tetragonal Fe3Pd2 (P4/mmm, no. 123) was studied in WC (remark: doubtful: it includes the strain energy of another functional's geometry), where its formation enthalpy equals -0.01 eV/atom. Within MACE-MPA-0 (machine-learned potential), monoclinic RhAsP (P21/c, no. 14) is found to have a volume per atom of 16.5 Å^3/atom.